Simulation summary

formula, symmetry, case, functional, remark, transition level above valence band (+2/0) [eV], transition level below conduction band (+2/0) [eV], transition level above valence band (0/-2) [eV], transition level below conduction band (0/-2) [eV], transition level above valence band (-2/-3) [eV], transition level below conduction band (-2/-3) [eV]
α-Al2O3, R-3c, P on Al's site, DD-RSH-CAM, further charges may be stable, 6.15, 3.90, 7.56, 2.49, 8.36, 1.70